Simulation summary

Task: estimate the rev-vdW-DF2 result for NMe3 adsorbed on bare Ru(0001) (coverage 0.99 per nm², intact).
Answer: minimum N-Ru distance between adsorbate N and surface Ru 2.31 Å